DFT results

Crystal, Symmetry, Theory, Formation energy [eV per atom], experimental value
NaNO2, P21/c, r²SCAN, -0.93, NaNO2 (Imm2): formation enthalpy -0.92929 eV/atom (298 K)
D023-ZrGa3, -, r²SCAN, -0.52, -
cubic intermetallic GdMg3, #225, r²SCAN, -0.10, -
1T-Lu2CCl2, -, r2SCAN+rVV10, -1.88, -
orthorhombic LiMgN, -, r²SCAN, -0.78, -
tetragonal Rb2CF6, #121, r²SCAN, -2.35, -
monoclinic bismuth mercury zinc oxide BiHgZnO3, #10, r2SCAN+rVV10, -1.15, -
WOs3B4, P-6m2, r²SCAN, -0.24, -
SrCaSi, Pnma, r²SCAN, -0.55, -
tetragonal barium hafnium selenide Ba2HfSe4, #139, r2SCAN+rVV10, -2.04, -
orthorhombic BaAgSeF, #67, r²SCAN, -2.26, -
CsIrGe, P4/nmm, GGA-PBE, -0.27, -